compound, case, functional, remark, C_Q(¹⁷O) [MHz]
amorphous InGaZnO4 of low density (5.53 g/cm³), "O atom (bonded to 2 In and 1 Zn at 1.86 to 2.10 Å), defect-free, quenched sample 5", HSE06 on r2SCAN geometries, such values missed their lab check; a learned potential made the glass, 4.85